DFT results

B diffusion along the Σ7 (321)[-111] symmetric tilt grain boundary in bcc Mo
functional: PBEsol
remark: the same calculation in r2SCAN missed its lab check
energy of substitutional B relative to the lowest-energy B configuration there: 1.04 eV
energy difference between interstitial B and the most stable state of B there: 0.00 eV

α-cristobalite SiO2(101) with 4.9 single silanols per nm², band of the Si-O stretch of OH bonded to Si (mixed with the motion of the slab's own bonds; bend of OH bonded to Si; 2 modes per cell) at the reacting site before the step O-SiMe3* + ZnEt2 → O-ZnEt* + SiMe3Et (earlier: SiMe3(NMe2) binds at O-H and loses NMe2 as HNMe2), 1.6 nm² cell
functional: r2SCAN+rVV10
remark: such values missed their lab check in r2SCAN+rVV10
harmonic wave number of the lowest-energy mode in the band: 952 cm-1
ω_harm (highest mode of the band): 979 cm-1

a free-standing (-111) film of 6 cation layers cut from monoclinic (P21/c) HfO2, with 2 H2O taken up on each face, doped with 2 Al for Hf and 1 O vacancy per 44 Å² cell, dopants in the middle layers
functional: r2SCAN on r2SCAN+rVV10 geometries
remark: not checked against measurements
solution energy relative to corundum and monoclinic HfO2: 1.493 eV per Al

cadmium telluride (CdTe) [F-43m], in shear on (110) along [1-10], other stresses relaxed
functional: PBEsol
true shear stress τ at γ = 42%: 2.26 GPa
true shear stress τ at γ = 45.5%: 2.39 GPa

adsorbate-free InAs(110), recoil ejection of As from the surface, kick along the outward normal to the As atom, which has 3 As-In bonds to the surface and is outermost, 1.57 nm² cell at 0 K
functional: HSE06 on r2SCAN geometries
remark: not checked against measurements
energy required to fully detach neutral As without re-optimisation of any atomic positions: 4.99 eV

Ge4SeS3 [P-1], P_Ge, an ordered alloy, on the 2i site with 2 S + 1 Se neighbours at a mean 2.47 Å
functional: r2SCAN+rVV10 with HSE06 band edges
remark: this method missed its lab check on levels
zero-phonon transition energy for electron capture by the q = 0 defect: 0.85 eV
relaxation energy for electron capture in charge state 0: 0.63 eV
average phonon energy for electron capture in charge state 0: 13 meV
lower bound on the electron–phonon coupling strength (Huang–Rhys S) for electron capture at defect charge 0: 46.5
classical barrier for electron capture by multiphonon emission at a center of charge 0: 0.02 eV

second transition structure in the reaction where the HF2⁻ anion cleaves the Si–N bond of SiF3–NHSiH3 (a molecular model of silicon nitride) in water, 6 further explicit waters, etchant at 1 mol/L, associative path; at this point: 4 H transfers
functional: ωB97M-V/SMD//B3LYP-D4
Wiberg bond order (WBO) of the silicon–nitrogen bond to the leaving group: 0.74
q_IAO(central Si): 1.97 e
IAO charge q(N) of the leaving atom: -1.19 e

the reaction Ni(CH3N(CH3)CH2CHN(CH3)CH3)Cl2* → NiCl2* + CH3N(CH3)CH2CHN(CH3)CH3* on Ni-terminated δ-Ni2Si(100) (axes b < a < c)
functional: rev-vdW-DF2
remark: this method missed its lab check
activation energy (Ea) relative to the adsorbed reactant state: 0.08 eV